* FePd6Au [P4/mmm]: r2SCAN+DMFT at 600 K with a fixed double counting magnetic-ion PDOS normalized to the total DOS at the poorer DMFT gap edge (0 when the gap is absent or determined by a wide band) 0.00 %, average long-lived magnetic moment of the Fe atoms from DMFT 3.20 μB
* Ti5ZrC3 [C2/m]: PBEsol+DMFT at 600 K with a fixed double counting magnetic-ion PDOS normalized to the total DOS at the poorer DMFT gap edge (0 when the gap is absent or determined by a wide band) 0.00 %
* Fe2Ca3B4C4AsP [Aea2], double counting: fixed, bands: pbesol, kelvin: 600: PBEsol+DMFT at 600 K with a fixed double counting magnetic-ion PDOS normalized to the total DOS at the poorer DMFT gap edge (0 when the gap is absent or determined by a wide band) 0.00 %
* NbMn2Si [Fm-3m]: PBEsol+DMFT at 600 K with a fixed double counting magnetic-ion PDOS normalized to the total DOS at the poorer DMFT gap edge (0 when the gap is absent or determined by a wide band) 0.00 %
* Nb3TaTiTe2Se6 [P6_3/mmc], double counting: fixed, kelvin: 600: PBEsol+DMFT at 600 K with a fixed double counting magnetic-ion PDOS normalized to the total DOS at the poorer DMFT gap edge (0 when the gap is absent or determined by a wide band) 0.00 %
* Fe3Ni [Fm-3m], double counting: fixed, bands: r2scan, kelvin: 600: r2SCAN+DMFT at 600 K with a fixed double counting magnetic-ion PDOS normalized to the total DOS at the poorer DMFT gap edge (0 when the gap is absent or determined by a wide band) 0.00 %, average long-lived magnetic moment of the Fe atoms from DMFT 1.95 μB
* VC7S2 [P3], u: 5.8, j: 0.0, double counting: fixed, bands: r2scan, kelvin: 600: r2SCAN+DMFT at 600 K with U = 5.8 eV, J = 0 eV and a fixed double counting magnetic-ion PDOS normalized to the total DOS at the poorer DMFT gap edge (0 when the gap is absent or determined by a wide band) 0.00 %
* Nb2S3 [P2_1/m]: r2SCAN+DMFT at 600 K with a fixed double counting magnetic-ion PDOS normalized to the total DOS at the poorer DMFT gap edge (0 when the gap is absent or determined by a wide band) 0.00 %